First-principles data

At the DFT-HSE06 level, a neutral Hf-on-Pt antisite (HfPt) (site 1 of 3) in Ca2 Ga3 Hf1 Pt4 (space group P-4m2) (supercell size: 30 atoms) shows a density of states within about 0.4 eV of the Fermi level of 0.444 states/eV per atom.
According to DFT-r2SCAN, Ir8 Mo23 Ta1 (space group I-4m2) has a density of states within about 0.4 eV of the Fermi level of 1.006 states/eV per atom.
According to DFT-PBEsol, K substituting for Ba in Ba4Zn4N (space group I4/mmm) (1 in 16) has a density of states within about 0.4 eV of the Fermi level of 0.698 states/eV per atom.
According to DFT-PBEsol, C2 Fe4 Ga1 Zn1 (space group P-6m2) has a density of states within about 0.4 eV of the Fermi level of 0.753 states/eV per atom, a spin polarisation near the Fermi level of -49.88 % and a largest spin moment on one atom of 1.333 μB.
At the DFT-PBEsol level, Sn at the Ti position (SnTi) in γ-CuTi-type TiAg (substituted fraction x = 1/16) shows a density of states within about 0.4 eV of the Fermi level of 0.589 states/eV per atom.
At the DFT-r2SCAN level, Ga1 Pt1 Sc1 (space group P-6m2) shows a density of states within about 0.4 eV of the Fermi level of 0.538 states/eV per atom.
According to DFT-r2SCAN, Ba3Ir4In4 (space group I-42m) has a density of states within about 0.4 eV of the Fermi level of 0.676 states/eV per atom.
At the DFT-HSE06 level, Mn at the Fe position (MnFe) (4-fold site) in Fe2 P2 U1 (space group P4/nmm) (x_Mn = 25%) (remark: doubtful: the average over energy may be far from the value at the Fermi level itself, and can even change the other way) shows a density of states within about 0.4 eV of the Fermi level of 0.240 states/eV per atom.
According to rev-vdW-DF2, a neutral Pd-on-La antisite (PdLa) (12-fold site) in Ge2 La2 Pd5 (space group P4/mmm) (supercell size: 36 atoms) has a density of states within about 0.4 eV of the Fermi level of 0.538 states/eV per atom.
According to DFT-PBEsol, FeAl5 (space group Pmma) has a density of states within about 0.4 eV of the Fermi level of 0.375 states/eV per atom, a shear modulus (Hill average) of 61.02 GPa, a Young's modulus (Hill average) of 153.0 GPa, a Poisson's ratio (Hill average) of 0.254, a longitudinal speed of sound in a polycrystal of 7.211 km/s and a transverse speed of sound in a polycrystal of 4.142 km/s.
According to DFT-PBEsol, Ag at the Mg position (Ag_Mg) in Mg2 O4 V1 (space group Fd-3m) (substituted fraction x = 1/8) has a density of states within about 0.4 eV of the Fermi level of 0.343 states/eV per atom, a spin polarisation near the Fermi level of 95.12 %, a net spin moment of the cell of 3 μB and a largest spin moment on one atom of 0.736 μB.
At the DFT-HSE06 level, a neutral La vacancy (VLa) (10-fold site) in La2 Sn5 (space group P2/m) (supercell size: 28 atoms) shows a density of states within about 0.4 eV of the Fermi level of 0.453 states/eV per atom.
According to DFT-PBEsol, ordered W0.5Mo0.5Si2C3 (space group P3m1) has a density of states within about 0.4 eV of the Fermi level of 0.320 states/eV per atom.
At the OFR2 level, Li1 O6 Ru1 Sr2 (space group Fm-3m) shows a density of states within about 0.4 eV of the Fermi level of 0.488 states/eV per atom.
According to r²SCAN+rVV10, Y at the Sr position (YSr) (12-fold site) in Sn2 Sr3 Zn2 (space group C2/m) (substituted fraction x = 1/15) has a density of states within about 0.4 eV of the Fermi level of 0.424 states/eV per atom.
At the DFT-PBEsol level, Cu1 Si1 Y1 (space group P63/mmc) shows a density of states within about 0.4 eV of the Fermi level of 0.452 states/eV per atom.